r2SCAN+rVV10 gives the band of the C-C stretch of CH3 bonded to C (the lower in wavenumber of 2 such; 2 modes per cell) at the reacting site after the step O-H* + SiMe3(NEt2) → O-SiMe2(NEt2)* + CH4 on amorphous SiO2 surface carrying 4.1 × 10¹⁴ OH/cm² (cell area 1.5 nm²) (remark: one small patch, and a learned potential made the glass; the product may have lower forms) an average bond length for the stretching mode of 1.524 Å, an interatomic force constant along the bond axis, from the Cartesian Hessian of 18.1 eV/Å² and a portion of the band attributable to the stated motion of 28 %.
r2SCAN+rVV10 predicts that the band of the free N-H stretch of hydrogen-bonded NH2 bonded to Si (one mode per cell) at the reacting site before the step N-HfCl(NH2)2* + NH3 → N-Hf(NH2)3* + HCl (earlier: HfCl4 binds at N-H and loses Cl as HCl, then NH3 replaces the grafted group's Cl with NH2, releasing HCl (twice)) on β-Si3N4(0001) with 6.0 NH2 and 6.0 NH per nm² (1.5 nm² cell) has an average bond length for the stretching mode of 1.012 Å and an interatomic force constant along the bond axis, from the Cartesian Hessian of 41.6 eV/Å².
r2SCAN+rVV10 gives the band of the C-H stretch of CH bonded to two C (5 modes per cell) at the reacting site after the step Si-H* + SiPh(OMe)3 → Si-SiPh(OMe)2* + MeOH on H–Si(100)(2×1) with one Si–H bond per dimer atom (cell area 1.2 nm²) (remark: the product may have lower forms) an average bond length for the stretching mode of 1.086 Å and an interatomic force constant along the bond axis, from the Cartesian Hessian of 31.9 eV/Å².
r2SCAN+rVV10 gives the band of the symmetric Mo-N stretch of N bonded to two C and two Mo (mixed with the motion of the slab's own bonds; one mode per cell) at the reacting site after the step SiMe3(NMe2) → SiMe3* + NMe2* on bare Mo(110) (1.1 nm² cell) (remark: the product may have lower forms) an average bond length for the stretching mode of 2.214 Å, an interatomic force constant along the bond axis, from the Cartesian Hessian of 5.2 eV/Å² and a portion of the band attributable to the stated motion of 42 %.
DFT (PBEsol) predicts that the band of the O-H stretch of OH bonded to In and Zr (mixed with the O-H stretch of OH bonded to Ga; one mode per cell) at the reacting site after the step O-ZrCl3* + H2O → O-ZrCl2(OH)* + HCl (earlier: ZrCl4 binds at O-H and loses Cl as HCl) on amorphous InGaZnO4 surface carrying 6.9 × 10¹⁴ OH/cm² (cell area 1.2 nm²) (remark: one small patch, and a learned potential made the glass; other bonds also changed, which the equation doesn't show; the product may have lower forms) has an average bond length for the stretching mode of 0.972 Å.
rev-vdW-DF2 gives the band of the O-H stretch of hydrogen-bonded OH bonded to two Al (2 modes per cell) at the reacting site before the step O-H* + (O)2MoF4* → (O)3MoF3* + HF (earlier: MoF6 binds at O-H and loses F as HF, then the grafted group loses F as HF to another O-H) on hydroxylated α-Al2O3(0001) with a bridging OH density of 15.3 nm⁻² (cell area 1.4 nm²) an average bond length for the stretching mode of 0.980 Å.